Computed values

intermetallic MnIr$_3$(11$\bar{2}$0) surface (P$\bar{6}$m2) (slab thickness = 5.4 Å) was studied in PBEsol (remark: doubtful), where its work function equals 4.84 eV.
Within r2SCAN, LiLa$_2$ReO$_6$ (lithium lanthanum rhenium oxide) (P2$_1$/c) is found to have a shortest distance between two atoms of 1.940 Å.